First-principles data

r2SCAN + transition-state theory gives H_i defect in amorphous In-Ga-Mg oxide, cation ratio In:Ga:Mg = 1:1:1 (structure 3, 154 atoms per cell) (remark: a learned potential made the glass; not checked against measurements) a ratio of the proton's diffusivity to the deuteron's (at 100 °C) of 2.3, a ratio of the proton's diffusivity to the deuteron's (at 200 °C) of 1.9, a ratio of the proton's diffusivity to the deuteron's (at 300 °C) of 1.7 and a ratio of the proton's diffusivity to the deuteron's (at 400 °C) of 1.6.